Calculated properties

ordered Ba3Al1.5In0.5O6 (Amm2) / r²SCAN / crystal density: 5.939 g/cm³ / avg. NN distance rNN: 2.137 Å / lattice parameter a: 5.583 Å / b: 5.583 Å / unit-cell parameter c: 21.74 Å / average distance between In and its 5 nearest neighbours: 2.122 Å
Sc5ZrAu4 (P4/mmm), (101) face, 9.8 Å film / HSE06 (remark: doubtful: it includes the strain energy of another functional's geometry) / surface energy: 1.5 J m⁻²